YZrFeGe₂ in C2/m
functional: r²SCAN
theoretical density: 6.967 g/cm3
average nearest-neighbour interatomic distance: 2.543 Å
lattice parameter along the a axis: 10.27 Å
cell length b: 4.088 Å
unit-cell parameter c: 9.964 Å
cell angle beta (conventional cell): 119.7 degrees

copper gallium disulfide (CuGaS₂) in F4̄3m
functional: r²SCAN
theoretical density: 4.369 g/cm3
average nearest-neighbour interatomic distance: 2.275 Å
lattice parameter along the a axis: 10.63 Å
experimental value: CuGaS2 (gallite, I-42d): density = 4.4 g/cm³ (calculated from crystal cell)